Calculated properties

HfVO4 (space group Cmmm), (010) slab, slab thickness = 13.3 Å by revPBE (remark: doubtful) -> spin polarisation near the Fermi level 100 %
FeIrCo12 (space group R-3) by PBEsol -> spin polarisation near the Fermi level -40.62 %, largest spin moment on one atom 2.562 μB, energy of mixing from IrCo6 and FeCo6 in the R-3 structure -0.203 meV/atom
NiAg (space group Pm-3m), (110) slab, slab thickness = 4.2 Å by PBE (remark: doubtful) -> spin polarisation near the Fermi level -79.47 %
MgMn6Ge6 (space group P6/mmm) by r2SCAN (remark: doubtful) -> spin polarisation near the Fermi level -18.26 %
Mn9Ag2IrN3 (space group P-3m1) by PBE -> spin polarisation near the Fermi level 14.29 %, largest spin moment on one atom 2.869 μB, energy of mixing from Mn3IrN and Mn3AgN in the Pm-3m structure -5.487 meV/atom
NiFe (space group P-6m2), (11-20) slab, slab thickness = 6.2 Å by PBE (remark: doubtful) -> spin polarisation near the Fermi level -69.52 %
L11 NiCu, gold substitutional on copper (Au_Cu), doped with 25% gold by TPSS (remark: doubtful) -> spin polarisation near the Fermi level -32.24 %, net spin moment of the cell 1.239 μB
L12 FeNi3, (111) slab, slab thickness = 8.1 Å by PBE (remark: doubtful) -> spin polarisation near the Fermi level -66.07 %
HfZrVN3 (space group P3m1), titanium substitutional on zirconium (Ti_Zr), 1 out of 4 by SCAN -> spin polarisation near the Fermi level 27.79 %, net spin moment of the cell 5.441 μB, largest spin moment on one atom 1.835 μB
FeCoB (space group Fmmm) by PBEsol -> spin polarisation near the Fermi level -21.16 %, largest spin moment on one atom 1.849 μB
rhodium, (311)-oriented slab, approx. thickness 11 Å, Co instead of the outermost Rh by r2SCAN -> spin polarisation near the Fermi level -4.82 %, largest spin moment on one atom 2.256 μB
indium, (001)-oriented slab, approx. thickness 13 Å, Mo instead of the outermost In by PBE -> spin polarisation near the Fermi level -21.58 %, largest spin moment on one atom 1.351 μB
CoPtNi (space group P4/nmm), palladium substitutional on platinum (Pd_Pt), doped with 25% palladium by PBEsol -> spin polarisation near the Fermi level -57.47 %
bcc iron (space group Im-3m), (110) slab, slab thickness = 5.9 Å by PBEsol -> spin polarisation near the Fermi level -14.84 %, largest spin moment on one atom 2.512 μB